Computed values

We ran r2SCAN on N impurity at the Σ9 (114)[1-10] symmetric tilt grain boundary in face-centered cubic Cu (most favorable interstitial site, 1 solute per 1.08 nm² of boundary) (remark: this method missed its lab check) and found that its solute binding energy relative to an interstitial site in bulk Cu, negative if bound is -0.54 eV.